optB88-vdW//rev-vdW-DF2 gives dissociation of adsorbed Ir(cyclo[C(CH2CH2)CHCHCHCH]) into Ir* and cyclo[C(CH2CH2)CHCHCHCH]* on Ir(100) (remark: the same calculation in rev-vdW-DF2 missed its lab check; an adsorbate's ring lies on the surface, and has nearly left its metal; the surface itself rearranges; the barrier may be far too high, as the path may not begin at the reactant's lowest pose; only an estimate, as no saddle converged) an activation barrier from the adsorbed reactant of 0.59 eV. RPBE//rev-vdW-DF2 predicts that CCCO* → C2* + CO* on Rh(100) has an activation barrier from the adsorbed reactant of 0.63 eV.